Simulation summary

At the r²SCAN on r²SCAN+rVV10 geometries level, a Pca2_1 Hf₀.₅Zr₀.₅O₂ (101) slab in vacuum (8 cation layers) (polarized along c, alternating planes of hafnium and zirconium, 1 oxygen per 37 Å² of each face exchanged for 2 fluorine apiece) (remark: not checked against measurements; it may have no barrier to the lower form; only metastable) shows an E_vac(P+ face) − E_vac(P− face) of -1.86 eV.